Calculated properties

the reaction N2H4* → 2 NH2* on Rh(111) precovered with 2.5 Me-amd per nm² (1.57 nm² cell, Me-amd: N,N'-dimethylacetamidinate) was studied in r2SCAN+rVV10//rev-vdW-DF2 (remark: the same calculation in rev-vdW-DF2 missed its lab check on clean surfaces' barriers; the slab's lower magnetic state isn't used; the clean surface's cell may differ in width), where its change in apparent activation energy relative to the clean surface, both measured from the gas phase equals 0.39 eV.